Computed values

r2SCAN run on cubic AlP (No. 216), Si_P substitutional defect at a 30° Shockley partial with Al core, Burgers vector 1/6⟨112⟩, line along ⟨110⟩, glide plane (111), core structure: glide set, with its core atoms paired along the line, one defect per 15.5 Å of line finished: dNN(Si) at the dislocation core, q = +1 = 2.33 Å, Loewdin partial charge of the silicon atom at the dislocation core, for overall defect charge +1 = -0.38 e, lowest-energy site to core center distance (q = +1) = 2.0 Å, ΔV/V (Voronoi) of its most favorable site in the clean core (q = +1) = -0.1 %